transition-state theory on rev-vdW-DF2//r2SCAN+rVV10 gives the reaction [C4H10O2Si]H* + MoO2Cl2 → [C4H10O2Si]MoO2Cl* + HCl at a full inhibitor layer of butyltrihydroxysilane (bound by Si(nBu)(OH)3 + H* → SiC4H11O2* + H2O; 2.8 per nm²) on amorphous SiO2 surface bearing 4.1 OH groups per nm² (1.45 nm² surface unit cell, gas-phase pressure of 10 Pa) (remark: not checked against measurements; one patch of a glass that a learned potential made; the slab has a lower form; with estimated vibrations) a log10 of net reaction events per site per second at 250 °C, disregarding competing reactions of -0.1, a log10 of net reaction events per site per second at 400 °C, disregarding competing reactions of -0.3 and a log10 of net reaction events per site per second at 550 °C, disregarding competing reactions of -0.4.
r2SCAN-D4//ωB97X-D3(BJ) predicts that the gas-phase reaction Hf(CH3O)(MeCp)2(CH3) + cyclo[NHSiH2NHSiH2] → Hf(cyclo[NSiH2NHSiH2])(MeCp)2(CH3) + CH3OH (second reactant: a molecular model of a silazane ring of two Si; surface modeled: silicon nitride) (remark: not checked against measurements; a structure keeps a stray imaginary mode) has a heat of reaction ΔH at 298 K of 38.9 kJ mol⁻¹.
transition-state theory on ωB97M-V//r2SCAN+rVV10 gives the reaction O-H* + Ru(EtCp)(dmpd) → O-Ru(EtCp)* + Hdmpd (Ru(EtCp)(dmpd) = (2,4-dimethylpentadienyl)(ethylcyclopentadienyl)ruthenium) on amorphous HfO2 surface bearing 6.7 OH groups per nm² (1.19 nm² surface unit cell, gas-phase pressure of 10 Pa) (remark: r2SCAN+rVV10 missed its lab check on sticking probabilities; one patch of a glass that a learned potential made) an Arrhenius activation energy referenced to the adsorbed state at 250 °C of 1.50 eV, a log k (base 10, k in s⁻¹) for the surface reaction from the adsorbed state at 250 °C of -2.6, a log10 of the rate constant of the reverse reaction in s⁻¹ at 250 °C of 7.4 and a log10 of the reaction probability per impingement at T = 250 °C of -6.9.
r2SCAN predicts that P replacing Hf at the I2 fault, (0001) plane, in hexagonal hafnium metal (Hf) [P6_3/mmc, hexagonal] has a shortest interatomic distance from P at the site adjacent to the fault plane (closest site) of 3.02 angstrom, a dNN(P) far from the fault of 3.045 angstrom and a V_rel (far from the fault) of -13.6 Å^3.
HSE06 on r2SCAN geometries predicts that an In atom (neighbours O at 2.15, 2.17, 2.18, 2.20, 2.22 and 2.25 Å; nearest metal Zn at 2.98 Å; 4.58 Å from the defect) at interstitial H (charge 0; as H on metal; nearest metals Zn at 1.8 Å, Ga at 2.6 Å, Zn at 2.8 Å, In at 2.8 Å and In at 3.1 Å) in amorphous InGaZnO_x (In/Ga/Zn molar ratio 4/2/3) (remark: a learned potential made the glass; the structure isn't a minimum in HSE06; this form is never the stable one in HSE06) has an atomic s spin population ρs in the PAW sphere of 0.002 electrons, a p spin population ρp inside the atom's PAW sphere of 0.003 electrons and a d-orbital spin population in the atom's PAW sphere of 0.002 electrons.
r2SCAN-D4//ωB97X-D3(BJ) gives the gas-phase dissociative ionization e⁻ + SeMeCl → SeMe⁺ + Cl + 2 e⁻ (remark: not checked against measurements) a minimum energy thermochemically required for the reaction at 0 K of 11.45 eV.
PBEsol gives the Fe (bcc) Sigma 11 CSL grain boundary (symmetric tilt, plane (332), rotation axis [1-10]) (remark: the same calculation in r2SCAN missed its lab check; the boundary has opposed moments) a grain boundary energy of 1.560 J/m^2.
r2SCAN on r2SCAN+rVV10 geometries gives a Zn atom (in C2H5Zn; bonded to C, and to 3 Cu of the surface) of reacted ZnEt2 (split into C2H5Zn (on Cu) and C2H5 (on Cu)) on bare Cu(111) slab (adsorbate coverage of 0.67 per nm²) (remark: other products may be lower) a Zn Bader charge (ground state) of 0.50 e, a final-state partial charge on Zn from Bader analysis, including the charge of the core hole of 0.76 e and an adsorbate Bader electron gain in the core-hole state (overstates charge transfer) of 0.79.
r2SCAN gives H at an interstitial site in amorphous Ga-Zn oxide (Ga:Zn = 1:2 at. ratio) (H attached to Zn (1.64 Å) and a second Zn (1.79 Å), 2.46 Å from the closest O, charge state q = -1) (remark: a learned potential made the glass; this method's wavenumbers just missed their lab check) a highest H vibrational frequency in the harmonic approximation of 1552 cm⁻¹ and a Bader charge of H of -0.45 e.
HSE06 ΔSCF on r2SCAN geometries predicts that C on Al's site next to F on O's site in alpha-Al2O3 [R-3c] (charge +2, atom: C with 3 O at 1.30 to 1.31 Å, part of the defect) (remark: such values missed their lab check) has a C 1s BE shift referenced to the carbon-on-aluminum defect with charge +1 of 0.35 eV.
PBE0-D3(BJ)//ωB97X-D3(BJ) predicts that the product-side complex on the gas-phase ligand-exchange pathway from SiH2I2 + Al(C2H5)3 to SiHI2CH2CH3 + AlH(C2H5)2 (multiplicity = 1) (remark: not checked against measurements) has a relative enthalpy ΔH at 298 K (isolated reactants taken as zero) of -68.9 kJ mol⁻¹.
RPBE on rescaled rev-vdW-DF2 geometries gives C_Ta defect at a depth of 0.6 Å in N-terminated ε-TaN(10-11) (off-site relaxation of C) (remark: the same calculation in rev-vdW-DF2 missed its lab check on pure metals) a substitution energy of C for Ta (C referenced to gas-phase CH4 minus 2 H2, Ta to solid Ta) of 3.76 eV.
r2SCAN + T-matrix and Boltzmann transport gives Mg in an interstitial position in gallium monoarsenide (GaAs) (+2 charge state, excluding phonon scattering by free carriers) (remark: this method missed its lab check on dopants that give free carriers; the defect's scattering is probably a little low) a phonon thermal conductivity at room temperature and a defect density of 1 × 10¹⁷ cm⁻³ of 42.5 W/m·K, a κL at room temperature with 1 × 10¹⁸ defects/cm³ of 42.3 W/m·K, a κL at room temperature with 1 × 10¹⁹ defects/cm³ of 40.3 W/m·K, a lattice thermal conductivity at room temperature for a defect concentration of 1 × 10²⁰ cm⁻³ of 30.1 W/m·K and a lattice thermal conductivity (LTC) with 1 × 10^21 defects/cm^3 at room temperature of 15.6 W/m·K.
r2SCAN gives H trapped at a vacancy of Ir in IrAl [Pm-3m] (H next to 1 Ir and 4 Al) (remark: not checked against measurements; the real crystal is probably full of vacancies, unlike this ideal one) a vacancy trapping energy of interstitial hydrogen neglecting zero-point energy (positive when trapping is favorable) of 0.97 eV and an Eb of interstitial H to the vacancy (with ZPE, Eb > 0 for attraction) of 0.95 eV.
HSE06 on r2SCAN geometries gives an In atom (with a share of the trapped electrons; neighbours O at 2.07, 2.10 and 2.19 Å; nearest metal In at 2.98 Å; 1.69 Å from the defect) at an O vacancy (charge 0; the missing O was bonded to 4 In; nearest metals In at 1.7 Å, In at 1.9 Å, In at 2.4 Å, In at 2.7 Å and In at 3.5 Å) in amorphous InGaZnO_x (In/Ga/Zn molar ratio 4/1/1) (remark: such values missed their lab check, which had only other elements; a learned potential made the glass; the sign means little, as η is near 1) a quadrupole coupling constant C_Q of ¹¹⁵In of -239 MHz and a quadrupole asymmetry parameter η of 0.87.
r2SCAN gives substitutional P on the Si site in orthorhombic zirconium disilicide (ZrSi2) [Cmcm, orthorhombic] (Si site, Wyckoff 4c, nearest neighbor Si, dNN = 2.39 Å) (remark: not checked against measurements) a defect formation energy relative to the lowest-energy P site at the Zr-rich limit where a native defect becomes spontaneous of 0.00 eV, a defect formation energy relative to the lowest-energy P site at the Si-rich limit where a native defect becomes spontaneous of 0.00 eV and an E_f − E_f,min for P sites at mid-range chemical potentials of 0.00 eV.
ωB97M-V//ωB97X-D3(BJ) predicts that gaseous SeO2(OH) (name: hydroxodioxoselenium) (remark: not checked against measurements) has an ionization energy (adiabatic) of 10.43 eV, a vertical EA of 3.43 eV, an EA (adiabatic) of 3.93 eV and a vertical electron detachment energy of the anion of 4.20 eV.
harmonic transition-state theory on RPBE//rev-vdW-DF2 gives the reaction Rh(cod)(Cp)* → Rh(Cp)* + cod* on Rh(111) precovered with 3.8 NH per nm² (1.57 nm² cell, cod: 1,5-cyclooctadiene) (remark: DFT didn't follow the whole path; may be too fast, as any rise to the separated fragments isn't counted; the reactant is unbound in this method, so this means little) a log10 of the rate constant of the forward reaction in s⁻¹ at 200 °C of -13.6, a log10 of the rate constant of the forward reaction in s⁻¹ at 300 °C of -8.8 and a log10 of the rate constant of the forward reaction in s⁻¹ at 400 °C of -5.5.
r2SCAN+rVV10//rev-vdW-DF2 gives H2 adsorbed on Ru(0001) precovered with 0.6 cymene per nm² (1.59 nm² cell, cymene: p-cymene) (remark: the same calculation in rev-vdW-DF2 missed its lab check on clean surfaces; it may split as it lands; the clean surface's cell may differ in width) a ΔE_ads relative to the clean surface (positive = weaker adsorption) of 0.05 eV.
r2SCAN+rVV10//rev-vdW-DF2 gives Mo(111) with adsorbed HN(CH3)2 (remark: the same calculation in rev-vdW-DF2 missed its lab check on binding energies) a harmonic Gibbs free energy of adsorption at 10 Pa and 200 °C of -0.22 eV, a harmonic Gibbs free energy of adsorption at 10 Pa and 300 °C of 0.02 eV and a harmonic Gibbs free energy of adsorption at 10 Pa and 400 °C of 0.26 eV.
ωB97X-D3(BJ) predicts that gaseous BeF2 (name: beryllium difluoride) has a Hirshfeld charge q(Be) of 0.58 e and a charge on each fluorine atom by Hirshfeld partitioning of -0.29 e.
r2SCAN gives C in an interstitial site at the commensurate RhAl(110)/low-quartz SiO2(0001) interface with O termination on the SiO2 side (most stable interstitial site, one solute atom per 1.25 nm², matched at 10:6 surface cells, rotated by 0°, SiO2 strained by 0.9% and -1.1%) (remark: not checked against measurements; an idealized interface, with no sites tried inside the SiO2; the partner has distorted) an E_seg relative to a bulk RhAl interstitial site (negative = bound) of -4.10 eV.
r2SCAN gives an oxygen–hafnium divacancy in monoclinic hafnium zirconate (HfZrO4) [Pc, monoclinic] (ordered alloy, ground-state structure in each charge state) (remark: not checked against measurements) a ΔV_rel (q = -3, EF = EV) of 7.1 Å^3 and a defect relaxation volume in charge state -3 at EF = E_CBM of 0.8 Å^3.
rev-vdW-DF2//r2SCAN+rVV10 predicts that the reaction O-H* + Ru(EtCp)2 → O-Ru(EtCp)* + EtCpH (Ru(EtCp)2 = bis(ethylcyclopentadienyl)ruthenium) at a full inhibitor layer of (dimethylamino)trimethylsilane (bound by SiMe3(NMe2) + H* → SiC3H9* + C2H7N; 3.4 per nm²), less one molecule per cell, on dimerized Si(100)-(2×1) slab bearing one OH per dimer along one side of the row and one H per dimer along the other (1.18 nm² surface unit cell) (remark: not checked against measurements; a higher saddle may lie on the way; a spectator ligand has slipped on or left its metal; an unconfirmed saddle) has a TS energy relative to separated reactants of 2.85 eV and a reaction barrier from the adsorbed state of 3.73 eV.
r2SCAN+rVV10//rev-vdW-DF2 predicts that SiBrI on Si-terminated Mo5Si3(110) (remark: the same calculation in rev-vdW-DF2 missed its lab check) has a formation energy referenced to gas-phase HBr, SiH4, HI and H2 of -2.92 eV.
r2SCAN predicts that a Ge dangling bond (Ge_3≡Ge•) with added H near the HfO2/Ge(001) interface (at a depth of 0.4 Å in Ge, measured from interface 1 between its upper (001) face and HfO2) (remark: one site in one model; this method missed its lab check) has a Ge-H bond distance, charge state 0 of 1.517 angstrom, a harmonic Ge-H stretch wavenumber, charge state 0 of 2129 cm⁻¹, an anharmonic Ge-H stretch wavenumber, charge state 0 of 2022 cm⁻¹, a harmonic Ge–²H stretching frequency, charge state 0 of 1516 cm⁻¹ and an anharmonic Ge-deuterium stretching vibrational frequency in the 0 charge state of 1463 cm⁻¹.
r2SCAN on r2SCAN+rVV10 geometries predicts that Al in place of Zn at the 180° domain wall on (21-30) in wurtzite ZnO (an IDB* with a kink every 2½ cells, whose step moves those kinks, charge +1, one defect per 89 Å² of wall) (remark: not checked against measurements; uncorrected for its images' field, which can attract the wall) has an Ea for the wall step through the defect, easier direction of 0.648 eV, an energy barrier for the DW to step through the point defect, hard direction of motion of 0.650 eV, a highest overall energy barrier for domain-wall motion past the defect in the easier direction of 0.654 eV and a ΔE_barrier for the DW to pass the defect, overall, harder direction of 0.727 eV.
PBEsol predicts that CrB-type yttrium monosilicide (r2SCAN-optimized geometry with lattice parameters c < a < b) has a vF (Fermi-surface average) of 4.76 ×10⁵ m/s.
BEEF-vdW on rev-vdW-DF2 geometries gives an ordered monolayer of the phosphonic acid C12H27O3P (R-PO(OH)2 → RPO3H* + H*, R = dodecyl, H* on a surface anion) on bare wurtzite ZnO(10-10) (remark: not checked against measurements; a small difference, which magnifies errors; at one density or more, protons moved, so the layer isn't quite the equation's product) a differential reaction energy per molecule from 2.39 to 2.98 molecules/nm² (negative = favorable) of -2.8 eV.
PBE0-D3(BJ)/SMD//B3LYP-D4 gives the aqueous cleavage of the Si-O bond of Si(OH)3-OSiH3 (a cluster model of SiO2) by water (helped by acetic acid) (associative attack at 1 molar etchant, with 3 more water molecules included explicitly) (remark: this method missed its lab check; in ωB97M-V/SMD it lies below a neighboring minimum, so is no barrier from that side) a Gibbs free energy of TS3 (H transfer) relative to the separated reactants at 25 °C of 70.6 kJ mol⁻¹.
r2SCAN-D4/SMD//B3LYP-D4 with no outer waters predicts that the aqueous conversion of [Ce(C2H4NO2)(H2O)7]²⁺ (tricapped trigonal prismatic, doublet, ligand bound by 2 carboxyl O) to [Ce(C2H4NO2)(H2O)6]²⁺ (dodecahedral, doublet, ligand bound by 1 amine N and 1 carboxyl O) (balanced by liquid water; ligand, in any protonation state: glycinate) (remark: not checked against measurements; Ce's f orbital was held fixed, which can move it by several kJ/mol) has a ΔG°(25 °C) of 0.6 kJ mol⁻¹.
ωB97M-V//ωB97X-D3(BJ) gives the gas-phase dissociation HfCp2Cl2 → HfCp2Cl + Cl (remark: not checked against measurements) an energy required to break the bond at T = 0 K of 4.66 eV.